First-principles data

alpha-iron tetraphosphide | r2SCAN | vibrational free energy F$_{vib}$ at T = 50 K: 63 meV atom⁻¹ | vibrational free energy F$_{vib}$ at T = 100 K: 63 meV atom⁻¹ | vibrational free energy F$_{vib}$ at T = 200 K: 56 meV atom⁻¹ | vibrational free energy F$_{vib}$ at T = 298 K: 43 meV atom⁻¹ | vibrational free energy F$_{vib}$ at T = 600 K: -37 meV atom⁻¹ | vibrational free energy F$_{vib}$ at T = 1000 K: -198 meV atom⁻¹
Bi3Ga5O12 (space group Ia-3d) | r2SCAN | vibrational free energy F$_{vib}$ at T = 50 K: 60 meV atom⁻¹ | vibrational free energy F$_{vib}$ at T = 100 K: 58 meV atom⁻¹ | vibrational free energy F$_{vib}$ at T = 200 K: 46 meV atom⁻¹ | vibrational free energy F$_{vib}$ at T = 298 K: 27 meV atom⁻¹ | vibrational free energy F$_{vib}$ at T = 600 K: -69 meV atom⁻¹ | vibrational free energy F$_{vib}$ at T = 1000 K: -252 meV atom⁻¹
CsYSe$_4$ (space group P4/nbm) | r2SCAN+rVV10 | vibrational free energy F$_{vib}$ at T = 50 K: 22 meV atom⁻¹ | vibrational free energy F$_{vib}$ at T = 100 K: 16 meV atom⁻¹ | vibrational free energy F$_{vib}$ at T = 200 K: -11 meV atom⁻¹ | vibrational free energy F$_{vib}$ at T = 298 K: -48 meV atom⁻¹ | vibrational free energy F$_{vib}$ at T = 600 K: -208 meV atom⁻¹ | vibrational free energy F$_{vib}$ at T = 1000 K: -479 meV atom⁻¹
KLiO (space group Cmce) | r2SCAN | vibrational free energy F$_{vib}$ at T = 50 K: 56 meV atom⁻¹ | vibrational free energy F$_{vib}$ at T = 100 K: 53 meV atom⁻¹ | vibrational free energy F$_{vib}$ at T = 200 K: 40 meV atom⁻¹ | vibrational free energy F$_{vib}$ at T = 298 K: 19 meV atom⁻¹ | vibrational free energy F$_{vib}$ at T = 600 K: -84 meV atom⁻¹ | vibrational free energy F$_{vib}$ at T = 1000 K: -277 meV atom⁻¹
beta-tantalum (space group P$\bar{4}$2$_1$m) | r2SCAN | vibrational free energy F$_{vib}$ at T = 50 K: 23 meV atom⁻¹ | vibrational free energy F$_{vib}$ at T = 100 K: 18 meV atom⁻¹ | vibrational free energy F$_{vib}$ at T = 200 K: -5 meV atom⁻¹ | vibrational free energy F$_{vib}$ at T = 298 K: -41 meV atom⁻¹ | vibrational free energy F$_{vib}$ at T = 600 K: -192 meV atom⁻¹ | vibrational free energy F$_{vib}$ at T = 1000 K: -453 meV atom⁻¹
stannite copper magnesium tin selenide | r2SCAN | vibrational free energy F$_{vib}$ at T = 50 K: 27 meV atom⁻¹ | vibrational free energy F$_{vib}$ at T = 100 K: 22 meV atom⁻¹ | vibrational free energy F$_{vib}$ at T = 200 K: -1 meV atom⁻¹ | vibrational free energy F$_{vib}$ at T = 298 K: -35 meV atom⁻¹ | vibrational free energy F$_{vib}$ at T = 600 K: -183 meV atom⁻¹ | vibrational free energy F$_{vib}$ at T = 1000 K: -438 meV atom⁻¹
Cu3AuS2 (space group P1) | r2SCAN | vibrational free energy F$_{vib}$ at T = 50 K: 30 meV atom⁻¹ | vibrational free energy F$_{vib}$ at T = 100 K: 24 meV atom⁻¹ | vibrational free energy F$_{vib}$ at T = 200 K: 0.0 meV atom⁻¹ | vibrational free energy F$_{vib}$ at T = 298 K: -35 meV atom⁻¹ | vibrational free energy F$_{vib}$ at T = 600 K: -183 meV atom⁻¹ | vibrational free energy F$_{vib}$ at T = 1000 K: -439 meV atom⁻¹
MgCd$_2$ZnO$_4$ (space group Imma) | r2SCAN | vibrational free energy F$_{vib}$ at T = 50 K: 50 meV atom⁻¹ | vibrational free energy F$_{vib}$ at T = 100 K: 48 meV atom⁻¹ | vibrational free energy F$_{vib}$ at T = 200 K: 37 meV atom⁻¹ | vibrational free energy F$_{vib}$ at T = 298 K: 17 meV atom⁻¹ | vibrational free energy F$_{vib}$ at T = 600 K: -85 meV atom⁻¹ | vibrational free energy F$_{vib}$ at T = 1000 K: -277 meV atom⁻¹